DD-PBE0 on HSE06 geometries run on 4H-SiC (P63mc), vacancy of Si, 4H polytype, charge -3, spin 1/2, on the quasi-cubic site of Si, about Cs symmetry, nucleus: C with 3 Si at 1.78 to 1.79 Å, 3.39 Å from the atom with the most spin, mean of 2 alike finished: ¹³C Fermi contact term a = 13.0 MHz, b(¹³C) (where A∥ = a + 2b) = 7.34 MHz, N↑ − N↓ in the atom's Voronoi cell = 0.077 electrons
PBEsol on HSE06 geometries run on cubic diamond (carbon), hydrogen interstitial defect complexed with a monovacancy, charge -2, spin 1/2, about Cs symmetry, nucleus: C with 4 C at 1.51 to 1.56 Å, 1.51 Å from the atom with the most spin, mean of 2 alike finished: ¹³C Fermi contact term a = -5.59 MHz, b(¹³C) (where A∥ = a + 2b) = 1.77 MHz, N↑ − N↓ in the atom's Voronoi cell = 0.011 electrons